{"formula": "amorphous In-Ga-Zn-O (In:Ga:Zn = 1:3:2)", "case": "O atom (bonded to 2 Ga and 1 Zn at 1.81 to 2.07 Å) (the higher in coupling of 2 such), defect-free quenched configuration #7", "xc": "r2SCAN", "remark": "such values missed their lab check; a learned potential made the glass", "¹⁷O C_Q [MHz]": 5.31, "η_Q": 0.68}
{"formula": "low-density amorphous structure of InGaZnO4 at 5.53 grams per cubic centimetre", "case": "O atom (bonded to 2 In and 1 Zn; 3.58 Å from the defect) at interstitial H (charge -1; as a hydroxyl; nearest metals In at 2.6 Å, Ga at 2.6 Å, Ga at 3.1 Å, In at 3.3 Å and Ga at 3.4 Å)", "xc": "HSE06 on r2SCAN geometries", "remark": "such values missed their lab check; a learned potential made the glass; metals trap two of the electrons, and in HSE06 such forms are almost never as stable as charge +1", "¹⁷O C_Q [MHz]": 5.44}